DFT results

MoO7Sr3Ti (#107), +0.8% uniaxial strain parallel to [100] / DFT (PBEsol) / lattice constant c: 20.48 Å / density: 5.503 g/cm³ / mean distance to the nearest neighbour: 2.106 Å / shortest distance from Mo to its first shell of neighbours: 1.946 Å / longest distance from Mo to its first shell of neighbours: 2.059 Å / mean transverse strain: -0.184 %
Pt<sub>3</sub>Ni<sub>3</sub>GeSi<sub>2</sub> (No. 119), -0.75% (001) biaxial strain / PET-OMat-S (machine-learned potential) / energy relative to the unstrained cell: 0.936 meV/atom / mean in-plane stress, positive in tension: -1.390 GPa